Simulation summary

We ran HSE06 on r2SCAN geometries on an O atom (bonded to 1 In, 1 Ga and 2 Zn; 2.55 Å from the defect) at an O vacancy (charge 0; the missing O was bonded to 1 In, 1 Ga and 2 Zn; nearest metals Ga at 1.5 Å, In at 1.9 Å, Zn at 2.4 Å, Zn at 2.5 Å and Zn at 3.6 Å) in amorphous InGaZnO4 of low density (5.24 g/cm³) (remark: such values missed their lab check; a learned potential made the glass) and found that its quadrupole coupling C_Q of ¹⁷O is 4.01 MHz.